DFT results

With r²SCAN, we obtain for Ba2MgIn3 in Fmmm an enthalpy of formation of -0.49 eV per atom. With r²SCAN, we obtain for Y2Rh5GaB2 in P4/mbm a 4p orbital population per Ga atom (occupied states) of 2.3, a normalized first moment of the occupied Ga 4p projected density of states about E_F of -3.18 eV, a 2p orbital population per B atom (occupied states) of 2.4 and a normalized first moment of the occupied B 2p projected density of states about E_F of -4.15 eV.